| Compound | Space group | Case | Method | Remark | Result |
|---|---|---|---|---|---|
| 3C-SiC | F-43m | W on C's site, charge +2, W relaxed off the site | r²SCAN | - | on-site force constant of W along the softest direction 17.7 eV/Å²; W self-force constant in the principal direction of intermediate stiffness 37.0 eV/Å²; on-site force constant of W along the stiffest direction 37.0 eV/Å² |
| zinc blende gallium(III) phosphide | - | Ga-site W (W_Ga), charge state +1, 2 unpaired electrons | HSE | from a small supercell, whose images affect the defect strongly | isotropic on-site force constant of W 19.6 eV/Å² |
| diamond (carbon) | - | W interstitial (W_i), neutral charge state | GGA-PBEsol | from a small supercell, whose images affect the defect strongly | on-site force constant of W along the softest direction 63.3 eV/Å²; W self-force constant in the principal direction of intermediate stiffness 72.3 eV/Å²; on-site force constant of W along the stiffest direction 82.2 eV/Å² |
| baddeleyite-type hafnium dioxide | - | Hf-site W (W_Hf), charge state +2 | HSE | - | on-site force constant of W along the softest direction 38.1 eV/Å²; W self-force constant in the principal direction of intermediate stiffness 39.9 eV/Å²; on-site force constant of W along the stiffest direction 41.8 eV/Å² |
| ZnInGaO4 (IGZO) | R3m, no. 160 | In-site W (W_In), ordered host, defect in charge state +3 | HSE | its small supercell probably lowers the symmetry | on-site force constant of W along the softest direction 24.7 eV/Å²; W self-force constant in the principal direction of intermediate stiffness 36.2 eV/Å²; on-site force constant of W along the stiffest direction 36.7 eV/Å² |
| elemental silicon-I | - | substitutional W impurity (W_Si), neutral defect with 2 unpaired electrons | HSE | from a small supercell, whose images affect the defect strongly | isotropic on-site force constant of W 16.4 eV/Å² |